First-principles data

formula	system	method	remark	avg. ICOHP (Ir–Ir back bonds, intact), before modification, surface Ir binding 1 added O [eV]	average back-bond ICOHP to Ir after surface modification (unbroken bonds, surface Ir with 1 added O) [eV]
Ir(100) + 27.2 O/nm² (adsorbed on the bare surface)	surface area of 1.18 nm² per cell	r2SCAN+rVV10	a rebuilt layer, which a real surface needn't reach; from a provisional projection	-1.40	-1.43